{"compound": "antiperovskite Cr3GaN", "space_group": "Pm-3m", "system": "(110) surface, no spin", "method": "GGA-PBEsol", "E_surf [J m⁻²]": 2.7}
{"compound": "zincblende gallium monophosphide", "space_group": "F-43m", "system": "neutral gallium vacancy, under gallium-rich conditions", "method": "r²SCAN", "ΔE_f [eV]": 4.8}